Computed values

compound; space group; case; theory; calculated bandgap [eV]
SiGe7; Pmm2, No. 25; +0.75% shear deformation between [100] and [010]; HSEsol; 0.62